First-principles data

HSE06 gives a 2D sheet of BiSbTeSe₂ (remark: doubtful: it includes the strain energy of another functional's geometry) a mixing energy relative to isostructural BiSbTe₃ and BiSbSe₃ sheets of 14.73 meV/atom.